First-principles data

r2SCAN meta-GGA predicts that an O atom (bonded to 3 In and 1 Zn; 3.51 Å from the defect) at interstitial H (charge -1; as a hydroxyl; nearest metals In at 2.6 Å, Zn at 2.6 Å, Ga at 2.7 Å, In at 2.7 Å and In at 2.7 Å) in amorphous InGaZnO4 (remark: not checked against measurements; a learned potential made the glass; metals trap two of the electrons, and in HSE06 such forms are almost never as stable as charge +1; without the cell's charged background, about 0.2 eV higher per unit of positive charge; with the core hole its sign may differ) has an initial-state O 1s core-level binding energy shift relative to the O average in the defect-free film of -0.56 eV and a defect-induced initial-state shift in the O 1s binding energy of the same atom of -0.52 eV.